When a silicon dangling bond back-bonded to three silicon atoms near the interface of HfSiO4 with Si(001) (0.5 Å into the Si from interface 2, the lower (001) face of Si against HfSiO4, total charge 0, reaction: Si• + HF → Si-F + H) is calculated with LC-ωPBE (remark: one path at one site in one model; the released atom ends up bonded, not free; not checked against measurements), the ETS − EIS is 1.66 eV, the energy of the transition state relative to the final state is 1.87 eV and the reaction energy is -0.21 eV.
When a regular O atom near the interface of Al2O3 on As-terminated In0.5Ga0.5As(001) (1.0 Å into the amorphous Al2O3 from interface 1, the upper As-terminated (001) face of In0.5Ga0.5As against Al2O3, total charge +1, reaction: H in a bond of the channel → H on the interface's O) is calculated with r²SCAN (remark: one path at one site in one model; not checked against measurements), the ETS − EIS is 0.69 eV, the energy of the transition state relative to the final state is 0.43 eV and the reaction energy is 0.26 eV.
When a regular Si-Si bond near the interface of SiO2 on Si(001) (model 2) (1.9 Å into the Si from interface 1, total charge 0, reaction: Si-Si + NH3 → Si-NH2 + H-Si) is calculated with r2SCAN+rVV10 (remark: one path at one site in one model; an end point may not be fully relaxed; more than one step, with one saddle converged; the path dips below its start; not checked against measurements), the ETS − EIS is 1.91 eV.